{"compound": "the reaction Ru(PhEt)(chd)(g) → Ru(s) + cyclo[C(CHCH2)CHCHCHCHCH](g) + C6H6(g) + 2 H2(g)", "system": "PhEt: ethylbenzene, chd: 1,3-cyclohexadiene", "method": "ωB97M(2) with measured sublimation enthalpies", "remark": "the same calculation in ωB97M-V missed its lab check", "ΔH_r at 298 K [eV]": 0.93}
{"compound": "reaction IrCl(CO)3(g) + 1/6 (CH3)2NNH2(g) → Ir(s) + 1/3 HCN(g) + 3 CO(g) + HCl(g)", "method": "ωB97M-V with measured sublimation enthalpies", "remark": "this method missed its lab check", "ΔH_r at 298 K [eV]": 1.41}
{"compound": "the reaction TiBr4(g) + 13/3 Al(CH3)3(g) + 13/2 H2(g) → Al3Ti(s) + 4/3 AlBr3(g) + 13 CH4(g)", "method": "CCSD(T) with measured sublimation enthalpies and rev-vdW-DF2's formation energy of the solid", "ΔH_r at 298 K [eV]": -9.02}
{"compound": "the reaction Nb(CH3O)5(g) + Si2H6(g) → NbSi2(s) + 5 CO(g) + 21/2 H2(g)", "method": "ωB97M(2) with measured sublimation enthalpies and rev-vdW-DF2's formation energy of the solid", "remark": "the same calculation in ωB97M-V missed its lab check", "ΔH_r at 298 K [eV]": 5.58}